Computed values

orthorhombic AgCuIn$_2$Sn$_2$S$_8$ [Imm2, No. 44]
functional: r2SCAN meta-GGA
gap slope with pressure: 52.1 meV/GPa
calculated gap slope with log volume: -3.84 eV
calculated least direct gap slope with log volume: -4.08 eV
hydrostatic bulk modulus: 73.7 GPa